Calculated properties

PBEsol+D3 run on ordered Sn0.5Ge0.5O2 (No. 150) finished: calculated E_g = 2.36 eV
PBE run on Pd4GeSi (P-6m2) finished: electronic DOS in a window of about ±0.2 eV centered on the Fermi energy = 0.507 states/eV per atom